Computed values

GeSbTe3 (R3m); rVV10 (remark: without LO-TO splitting); top zone-centre optical mode: 171 cm⁻¹
cubic WSi (P2<sub>1</sub>3), keeping the CrSi lattice; HSE06 (remark: without LO-TO splitting); top zone-centre optical mode: 597 cm⁻¹
orthorhombic Al<sub>4</sub>NP<sub>3</sub> (Amm2), at 8 GPa; PBEsol (remark: without LO-TO splitting); top zone-centre optical mode: 612 cm⁻¹
Pd2AgAl (P4/mmm); HSE06 (remark: without LO-TO splitting); top zone-centre optical mode: 320 cm⁻¹
tetragonal YAu<sub>2</sub>Si<sub>2</sub> (I4/mmm); HSE06 (remark: without LO-TO splitting); top zone-centre optical mode: 485 cm⁻¹
orthorhombic ordered Sn<sub>0.125</sub>Ge<sub>0.25</sub>Si<sub>0.625</sub> (Pmm2), (100) biaxial strain, ε<sub>∥</sub> = -3.6%, ε<sub>⊥</sub> = 0; GFN1-xTB (tight binding) (remark: without LO-TO splitting); top zone-centre optical mode: 536 cm⁻¹
orthorhombic Fe<sub>2</sub>NiPd (Cmmm); PET-OMat-S (machine-learned potential) (remark: without LO-TO splitting); top zone-centre optical mode: 280 cm⁻¹
tetragonal In<sub>3</sub>As<sub>2</sub>Sb (I-4m2); PBEsol (remark: without LO-TO splitting); top zone-centre optical mode: 203 cm⁻¹